DFT results

Calculations on a sheet of Pt3Se4Te2 (parallel-stacked bilayer, Se on top of Te) with PBE+D3(BJ) (remark: doubtful) yield an electronic density of states near the Fermi level (within about 0.2 eV) of 0.278 states/eV per atom.
With MS2, we obtain for a sheet of tantalum disulfide an electronic density of states near the Fermi level (within about 0.2 eV) of 0.742 states/eV per atom.